Calculated properties

| Formula | Symmetry | Theory | Remark | Result | expt. |
|---|---|---|---|---|---|
| ordered Ba₀.₅Sr₀.₅Fe₂Se₄ | P4/m | r²SCAN | not the ground state | calculated density 5.117 g/cm3; average nearest-neighbor distance ⟨d_NN⟩ 2.486 angstrom; lattice parameter a 8.069 angstrom; c 5.384 angstrom; avg. distance from Ba to its 12 NNs 3.704 angstrom; avg. distance from Sr to its 12 NNs 3.595 angstrom | - |
| ordered Ba₀.₅Sr₀.₅SnZnSb₂ | Cm | r²SCAN | - | calculated density 5.806 g/cm3; average nearest-neighbor distance ⟨d_NN⟩ 2.949 angstrom; lattice parameter a 17.56 angstrom; cell length b 4.743 angstrom; c 7.420 angstrom; β angle of the conventional unit cell 90.03 deg | - |
| Re₅Ta₂ | C2/m | r²SCAN | - | calculated density 19.71 g/cm3; average nearest-neighbor distance ⟨d_NN⟩ 2.690 angstrom; lattice parameter a 9.487 angstrom; cell length b 4.417 angstrom; c 5.224 angstrom; β angle of the conventional unit cell 95.48 deg | - |
| Cl₂I₂Na₂Sn | Cmmm | GGA-PBEsol | - | calculated density 3.703 g/cm3; average nearest-neighbor distance ⟨d_NN⟩ 2.958 angstrom; lattice parameter a 8.322 angstrom; cell length b 12.65 angstrom; c 4.171 angstrom; avg. distance from I to its 4 NNs 3.144 angstrom | - |
| As₄Ba₂Mg₂Sr | C2/m | r²SCAN | - | calculated density 4.588 g/cm3; average nearest-neighbor distance ⟨d_NN⟩ 2.831 angstrom; lattice parameter a 16.83 angstrom; cell length b 4.605 angstrom; c 7.117 angstrom; β angle of the conventional unit cell 111.2 deg | - |
| Al₂InN₃ | Cm | GGA-PBEsol | - | calculated density 4.844 g/cm3; average nearest-neighbor distance ⟨d_NN⟩ 1.928 angstrom; lattice parameter a 12.00 angstrom; cell length b 3.235 angstrom; c 7.716 angstrom; β angle of the conventional unit cell 105.2 deg | - |
| ordered Zn₀.₆₂₅Cd₀.₃₇₅S | Cm | GGA-PBEsol | - | calculated density 4.508 g/cm3; average nearest-neighbor distance ⟨d_NN⟩ 2.356 angstrom; lattice parameter a 26.52 angstrom; cell length b 3.890 angstrom; c 6.797 angstrom; β angle of the conventional unit cell 104.7 deg | - |
| Gd2S3-type O₃Y₂ | - | r²SCAN | - | calculated density 5.859 g/cm3; average nearest-neighbor distance ⟨d_NN⟩ 2.265 angstrom; lattice parameter a 5.974 angstrom; cell length b 3.315 angstrom; c 12.93 angstrom; avg. distance from Y to its 7 NNs 2.369 angstrom | O3Y2 (Ia-3): density = 5.01 g/cm³ (298 K) |